Calculated properties

ScCuAgAl3 [P6_3/mmc, #194] by HSE (remark: doubtful: it includes the strain energy of another functional's geometry) → mixing energy relative to ScCu2Al3 and ScAg2Al3 in the P6/mmm structure 19.79 meV atom⁻¹